Calculated properties

[DD-RSH-CAM] AgGaSO5 (space group C2/c), on the lattice of AgInSO5: calculated Eg^dir = 5.272 eV
[N12-SX] YBrCl2 (space group P1, no. 1): calculated Eg^dir = 5.712 eV
[HISS] PbCd2S3 (space group Imm2, no. 44), +3% uniaxial strain parallel to [001]: calculated Eg^dir = 2.819 eV
[LDA] GaAl2P3 (space group Imm2), +2% uniaxial strain along [100]: calculated Eg^dir = 1.877 eV
[LDA (VWN)] tin monosulfide (SnS) (space group Cmc21, no. 36), pressurized to 2 GPa: calculated Eg^dir = 0.829 eV [expt.: SnS (orthorhombic, Pnma) at ambient pressure: smallest direct gap = 1.3 eV (approximate)]
[HSE06] Cs2LiScCl6 (space group Fm-3m, no. 225): calculated Eg^dir = 5.435 eV
[GW (G0W0 from r2SCAN)] ZnPbF6 (space group R-3, no. 148), +3% [1-100] uniaxial strain, lateral dimensions fixed: calculated Eg^dir = 5.061 eV
[HISS] AgBa2TlI6 (space group R3), on the lattice of KBa2TlI6: calculated Eg^dir = 4.497 eV
[revM11] B2NP (space group P3m1, no. 156), pressurized to 8 GPa: calculated Eg^dir = 6.720 eV
[DSH] ordered AlAs0.5Sb0.5 (space group Pmn21, no. 31), pressurized to 4.5 GPa: calculated Eg^dir = 1.386 eV
[HSE06] Li2Mg2AlGaO6 (space group C2): calculated Eg^dir = 6.036 eV
[LDA] GaAl4N5 (space group Imm2): calculated Eg^dir = 3.172 eV
[HISS] rhombohedral double perovskite Ba2BiSbO6: calculated Eg^dir = 4.784 eV
[mBEEF] Cd3Hg3Se2Te4 (space group Cm), -1.2% uniaxial strain along [010] (remark: doubtful: the gap is so narrow that the bands may be crossed or inverted): calculated Eg^dir = 0.078 eV
[RS-DDH] Be2CdZnSe4 (space group Amm2, no. 38): calculated Eg^dir = 3.000 eV
[evGW0@r2SCAN] BiSbTe5 (space group Cm, no. 8), -3% uniaxial strain parallel to [010]: calculated Eg^dir = 1.113 eV
[RS-DDH] xenon (Xe) (space group Pm-3n, no. 223): calculated Eg^dir = 9.741 eV [expt.: Xe (solid, Fm-3m): band gap = 9.33 eV]
[rev-vdW-DF2] MgAl2Te4 (space group R-3m): calculated Eg^dir = 0.622 eV
[HSE06] indium sulfide (In2S3) (space group Imm2, no. 44), +2% uniaxial strain parallel to [100]: calculated Eg^dir = 1.943 eV [expt.: unstrained In2S3 (β, I41/amd): smallest direct gap = 2.03 eV (300 K, optical)]
[HSE06] SrCuAs (space group P63/mmc, no. 194): calculated Eg^dir = 0.906 eV
[HSE06] aluminum niobate (AlNbO4) (space group F-43m, no. 216), pressurized to 8 GPa: calculated Eg^dir = 6.664 eV
[rev-vdW-DF2] LiBaSb (space group P-6m2, no. 187), using the LiBaAs cell parameters: calculated Eg^dir = 0.432 eV
[DD-RSH-CAM] RbKAuAs (space group Ama2, no. 40), pressurized to 6 GPa: calculated Eg^dir = 1.859 eV
[mBEEF] Ca4PBiO (space group I4mm, no. 107): calculated Eg^dir = 1.626 eV